Computed values

crystal; symmetry; system; method; result
orthorhombic VSnO4; Cmmm; shear strain of +2.4% between the [100] and [001] directions; AM05; "mean density of states in a window of roughly ±0.2 eV centred on EF 0.387 states/eV per atom; spin polarisation near the Fermi level 99.78 %; largest local spin magnetic moment μ_spin 0.999 μB; energy difference ΔE with respect to the unstrained lattice 2.596 meV atom⁻¹; shear stress component 3.109 GPa"
cubic CaWO3; Pm-3m; P = 4 GPa; PBEsol; mean density of states in a window of roughly ±0.2 eV centred on EF 0.312 states/eV per atom
La2NiVO6; P4/mmm; -; WC; "mean density of states in a window of roughly ±0.2 eV centred on EF 0.374 states/eV per atom; spin polarisation near the Fermi level 51.53 %; largest local spin magnetic moment μ_spin 0.883 μB"
orthorhombic HfWSiPd; Pmmm; -; AM05; mean density of states in a window of roughly ±0.2 eV centred on EF 0.571 states/eV per atom
tetragonal LaRhSi3; I4mm; -; r2SCAN; mean density of states in a window of roughly ±0.2 eV centred on EF 0.334 states/eV per atom
hexagonal MoTaTe4; P-6m2; -; rev-vdW-DF2; mean density of states in a window of roughly ±0.2 eV centred on EF 0.560 states/eV per atom
trigonal VPtSe4; P-3m1; -; r²SCAN+rVV10; "mean density of states in a window of roughly ±0.2 eV centred on EF 0.429 states/eV per atom; spin polarisation near the Fermi level 72.06 %; largest local spin magnetic moment μ_spin 1.595 μB"
hexagonal Ti4CoAlN2; P-6m2; P = 4.5 GPa; PBEsol; mean density of states in a window of roughly ±0.2 eV centred on EF 0.702 states/eV per atom